| compound | symmetry | system | method | result |
|---|---|---|---|---|
| Zn<sub>6</sub>Cu<sub>2</sub>CO | P4/mmm | - | PBE | density of states within about 0.2 eV of the Fermi level 0.256 states/eV per atom |
| ordered Mg<sub>0.75</sub>Zn<sub>0.25</sub>Se | P4/mmm | - | MACE-MPA-0 (machine-learned potential) | bulk modulus 63 GPa |
| KLaNb<sub>2</sub>O<sub>6</sub> | P4/mmm | - | MACE-MPA-0 (machine-learned potential) | volume 13.5 Å³ per atom |
| CdZnSeTe | P3m1 | +0.5% biaxial strain in the (0001) plane | PBEsol | lowest optical phonon at the zone centre (negative if imaginary) 34.68 cm⁻¹ |